Computed values

| formula | system | functional | remark | point-defect segregation energy from bulk TiSi2 (negative if exothermic) [eV] |
|---|---|---|---|---|
| diffusion of the pair of substitutional Sb and a vacancy on Si sites along the (101) twin boundary in C54 TiSi2 | with a the shortest axis and c the longest | RPBE | not checked against measurements | -1.02 |
| diffusion of the pair of substitutional Sb and a vacancy on Si sites along the coherent interface of C54 TiSi2(001) with O-terminated α-quartz SiO2(0001) | matched at 1:1 surface cells, rotated by 0.1°, SiO2 strained by -2.9% and -3.4%, with a the shortest axis and c the longest | PBEsol | the same calculation in r2SCAN missed its lab check; an idealized interface | -3.01 |